Computed values

Crystal; Symmetry; Functional; Wavelength of the dip in R(λ) [nm]; Reflectance at the dip minimum [%]
InPtSb; P4/nmm; r2SCAN meta-GGA; 510; 47
Ir2PdZn4; I4/mmm; r2SCAN meta-GGA; 410; 43
CoGaNiTa; F-43m; r2SCAN meta-GGA; 570; 42
Hf2PdSb3; P-4m2; r2SCAN meta-GGA; 420; 41
Ge2SnY2; P4/mbm; r2SCAN meta-GGA; 430; 49
Al3Si4Y2; Cmce; r2SCAN meta-GGA; 440; 61
La2CS; R-3m; r2SCAN meta-GGA; 510; 22
LaMgAuZn; F-43m; r2SCAN meta-GGA; 470; 44
Cu4Zn5Zr; P4/mmm; r2SCAN meta-GGA; 430; 43
RuScZnZr; F-43m; r2SCAN meta-GGA; 420; 37
Fe4MoTa; F-43m; r2SCAN meta-GGA; 740; 57
TaFe2Ru; F-43m; r2SCAN meta-GGA; 540; 53
CuAl2S4; Fd-3m; r2SCAN meta-GGA; 680; 2
In2Zr3Te6; C2/m; r2SCAN+rVV10; 480; 34
Mg2Sc; P6/mmm; r2SCAN meta-GGA; 400; 30
IrRh2Y5; Pbam; r2SCAN meta-GGA; 600; 46